Compound  System  Theory  Remark  Energy barrier of the proposed pathway from the isolated adsorbed reactants [eV]
reaction MoO2(acac)2* + O* → MoO2(CH3C(O)CHC(CH2)O)(acac)* + OH* on Mo(321) precovered with 7.8 O per nm²  1.67 nm² cell, acac: acetylacetonate  r²SCAN+rVV10//rev-vdW-DF2  the same calculation in rev-vdW-DF2 missed its lab check on clean surfaces' barriers; the layer rearranges into a higher form than its reference, and a lower one may exist; no saddle, and the path may rise further  1.44
reaction NH3* + I* → NH2* + HI* on Al-terminated NiAl(100)  -  r²SCAN+rVV10//rev-vdW-DF2  the same calculation in rev-vdW-DF2 missed its lab check; no saddle, and the path may rise further  2.18